Simulation summary

Within r²SCAN-L, the (110) Mg2 Sc1 Zn1 surface in #99 (17.8-Å-thick slab) is found to have a work function of 3.53 eV.